First-principles data

Compound  Space group  Functional  Remark  B_0 [GPa]
LiAlS2 (lithium aluminum disulfide)  P-4m2  PET-OMAD-S (machine-learned potential)  -  50
MgYNO  Pmc2_1  DFT-PBEsol  -  118
RbK4AgO2Te  P4/mmm  DFT-PBEsol  -  24
VNb2W3  P4/mmm  PET-MAD-S 1.6 (machine-learned potential)  -  184
Mn3Pb  P63/mmc  DFT-HSE06  -  52
Ba2Cu2HfSeS4  C2/m  MACE-MPA-0 (machine-learned potential)  -  51
Sc4In3N7  Immm  PET-OMat-S+D3(BJ) (machine-learned potential)  -  185
Sr2ScRuO6  Fm-3m  MACE-MPA-0 (machine-learned potential)  not the ground state  150